DFT results

Ziman's formula (on r²SCAN's electron-phonon coupling, with PBEsol's spin-orbit correction) predicts that Ta8W (I4/mmm) has a rise of the phonon-limited resistivity with temperature at 300 K in r2SCAN, with any correction for spin-orbit coupling of 0.351 % per K.
Ziman's formula (on r²SCAN's electron-phonon coupling, with PBEsol's spin-orbit correction) predicts that cubic PdAsTe (No. 198) has a rise of the phonon-limited resistivity with temperature at 300 K in r2SCAN, with any correction for spin-orbit coupling of 0.353 % per K.
Ziman's formula (on r²SCAN's electron-phonon coupling, with PBEsol's spin-orbit correction) predicts that ZrCuSn (Pnma) has a rise of the phonon-limited resistivity with temperature at 300 K in r2SCAN, with any correction for spin-orbit coupling of 0.355 % per K.
Ziman's formula (on r²SCAN's electron-phonon coupling, with PBEsol's spin-orbit correction) gives tetragonal Ti2TaSi2 (No. 127) a rise of the phonon-limited resistivity with temperature at 300 K in r2SCAN, with any correction for spin-orbit coupling of 0.411 % per K.